[HSE06 ΔSCF on r²SCAN geometries] amorphous In-Ga mixed oxide with a molar In-to-Ga ratio of 3:1, In atom (neighbours O at 2.09, 2.18, 2.21, 2.34 and 2.43 Å; H at 1.74 Å; nearest metal Ga at 3.11 Å; 1.74 Å from the defect) at interstitial H (charge -1; as H on metal; nearest metals In at 1.7 Å, In at 2.1 Å, In at 2.9 Å, Ga at 3.0 Å and In at 3.6 Å) (remark: not checked against measurements; a learned potential made the glass; usually not the lowest form at this charge; includes a lasting rearrangement of the glass; without the cell's charged background, about 0.2 eV higher per unit of positive charge): In 3d XPS binding energy shift vs. the mean over In atoms in the defect-free film = -0.14 eV
[r²SCAN ΔSCF] amorphous In-Ga mixed oxide with a molar In-to-Ga ratio of 1:1, In atom (with a share of the trapped electrons; neighbours O at 2.09, 2.13, 2.16 and 2.33 Å; nearest metal In at 3.02 Å; 4.16 Å from the defect) at interstitial H (charge -1; as a hydroxyl; nearest metals Ga at 2.3 Å, In at 2.6 Å, In at 2.7 Å, Ga at 2.7 Å and Ga at 2.7 Å) (remark: not checked against measurements; a learned potential made the glass; metals trap two of the electrons, and in HSE06 such forms are almost never as stable as charge +1; includes a lasting rearrangement of the glass; without the cell's charged background, about 0.2 eV higher per unit of positive charge): In 3d XPS binding energy shift vs. the mean over In atoms in the defect-free film = -0.48 eV
[r²SCAN ΔSCF] amorphous indium gallium zinc oxide with an atomic ratio of In:Ga:Zn = 5:1:6, nearest metal to an H on metal at an O vacancy holding one H (charge -1; with two electrons trapped on metals) (remark: not checked against measurements; a learned potential made the glass; without the cell's charged background, about 0.2 eV higher per unit of positive charge; most sites may ionize in a larger cell; some sites include a lasting rearrangement of the glass; most sites are probably less stable than at charge +1): In 3d BE shift vs. the defect-free film's In mean (average of 8 In sites) = -0.08 eV, lowest In 3d chemical shift from the mean indium binding energy in the defect-free film (8 sites where the atom is indium) = -0.48 eV, In 3d core-level binding energy shift relative to the In average in the defect-free film (maximum over 8 sites where the atom is In) = 0.24 eV
[HSE06 ΔSCF on r²SCAN geometries] amorphous In-Zn mixed oxide with a molar In-to-Zn ratio of 5:1, metal with a share of the trapped electrons at an O vacancy holding one H (charge -1; with two electrons trapped on metals) (remark: not checked against measurements; a learned potential made the glass; without the cell's charged background, about 0.2 eV higher per unit of positive charge; most sites may ionize in a larger cell; some sites aren't minima in HSE06; most sites are probably less stable than at charge +1): In 3d BE shift vs. the defect-free film's In mean (average of 21 In sites) = -0.34 eV, lowest In 3d chemical shift from the mean indium binding energy in the defect-free film (21 sites where the atom is indium) = -0.77 eV, In 3d core-level binding energy shift relative to the In average in the defect-free film (maximum over 21 sites where the atom is In) = 0.15 eV, site-averaged In 3d CLS in 3-fold oxygen coordination (5 sites, site BE minus mean In BE in the defect-free film) = -0.24 eV, site-averaged In 3d CLS in 4-fold oxygen coordination (12 sites, site BE minus mean In BE in the defect-free film) = -0.38 eV